decomposition AlH(CH₃)I* → Al(CH₃)I* + H* over Al-terminated γ-TiAl(110) / rev-vdW-DF2 (remark: this method puts whole depositions too far uphill) / reaction energy for separately adsorbed reactants and products: -0.50 eV
TiO₂ glass, reaction Ti-O + H2 → Ti-H + H-O of one molecule with one Ti-O bond, single reaction site picked for a low TS: breaking bond 1.87 Å, first shell of attacked Ti 5 O, first shell of leaving O 3 Ti, angles to the bond at leaving atom 101° and 124° / r2SCAN on r2SCAN+rVV10 geometries (remark: the same calculation in r2SCAN+rVV10 missed its lab check on reaction energies; a learned potential made the glass; other bonds change too; the search is unsure in glasses with a metal; reducing the cations instead may be far more favourable; the attacked bond doesn't fully break) / energy of reaction from the separated gas molecule and glass, negative when energetically favored: 0.89 eV
CCHCHCHCC* + O* -> CCCHCHCC* + OH* on Mo (111) / rev-vdW-DF2 (remark: not checked against measurements) / reaction energy for separately adsorbed reactants and products: 0.12 eV
reaction Ni(tmeda)Cl2* + SiCl3* → Ni(tmeda)Cl* + SiCl4* on Ni/Si-terminated NiSi(111), tmeda: tetramethylethylenediamine / rev-vdW-DF2 (remark: this method puts whole depositions too far uphill) / reaction energy for separately adsorbed reactants and products: -0.59 eV
the reaction SiH4* + I* → SiH3* + HI* on Si-terminated ZrSi2(021) (axes c < a < b) / RPBE//rev-vdW-DF2 (remark: not checked against measurements) / reaction energy for separately adsorbed reactants and products: 0.61 eV
Al(C₂H₅)Cl(a) → Al(C₂H₅)(a) + Cl(a) on RhAl(110)-Al/Rh / rev-vdW-DF2 (remark: this method puts whole depositions too far uphill) / reaction energy for separately adsorbed reactants and products: -0.02 eV
GaN(0001) with 75% of the surface Ga atoms terminated by OH and 25% by H₂O, etch step *Ga + *OH + HF(g) + H2O(g) → *Ga-F + H2O(g) + H2O(g) (HF turning OH into H2O, with H2O as the proton's relay), 1.05 nm² surface cell / rev-vdW-DF2//r2SCAN+rVV10 (remark: not checked against measurements; the polar slab has an unscreened field; the surface is metastable, as it has a lower form) / reaction energy ΔE = E(separated products) − E(separated reactants): -0.22 eV / overall reaction energy at the most favorable site found, separated reactants to separated products: -0.33 eV / ΔE from separated reactants to adsorbed products, prior to desorption: -0.78 eV / total desorption energy of both gaseous products: 0.56 eV
the reaction cyclo[C(CC)CHCHC(CH)CHCH]* + O* → cyclo[C(C)CHCHC(CC)CHCH]* + OH* on Ru(0001) / rev-vdW-DF2 (remark: not checked against measurements) / reaction energy for separately adsorbed reactants and products: 0.53 eV